Ba3In2O6 [I4/mmm], -1% (110) biaxial strain | r2SCAN | static εr: 21.2
MgLa2SiO6 [R-3] | r²SCAN+D3(BJ) | static εr: 23.7
Rb2Li2PtO4 [C2/m] | PBEsol (remark: doubtful) | static εr: 10.6
ordered Al0.5Ga0.5N [R3m], -0.8% (0001) biaxial strain | r2SCAN | static εr: 8.7